Q: What does r2SCAN+rVV10 give for Li2Nb5C3 (R-3m)?
A: The mean atomic volume is 15 Å3/atom.

Task: estimate the r2SCAN meta-GGA result for TaLaNaKO5 (No. 129).
Answer: mean atomic volume 15 Å3/atom

Q: What does r2SCAN meta-GGA give for WAl2O6 (No. 136)?
A: The mean atomic volume is 10 Å3/atom.

Q: What does r2SCAN+D4 give for Bi4Se2S (No. 166)?
A: The mean atomic volume is 30 Å3/atom.

Q: What does r2SCAN+rVV10 give for CdMg2Te3 (No. 44)?
A: The mean atomic volume is 34 Å3/atom.

Q: What does r2SCANh give for Mg3Hg2Se5 (I-4m2)?
A: The mean atomic volume is 27 Å3/atom.

Q: What does r2SCAN+rVV10 give for Cs2LiNbTe4 (Fddd)?
A: The mean atomic volume is 41 Å3/atom.

Task: estimate the r2SCAN meta-GGA result for Ru2HoSiC (No. 63).
Answer: mean atomic volume 15 Å3/atom

Q: What does r2SCAN+rVV10 give for Y2TeI2 (No. 166)?
A: The mean atomic volume is 34 Å3/atom.

Q: What does r2SCAN meta-GGA give for Mg2C3 (C2/m)?
A: The mean atomic volume is 11 Å3/atom.

Task: estimate the r2SCAN+rVV10 result for GaScZnO4 (No. 160).
Answer: mean atomic volume 11 Å3/atom

Task: estimate the r2SCAN meta-GGA result for Nb3HfC4 (No. 65).
Answer: mean atomic volume 12 Å3/atom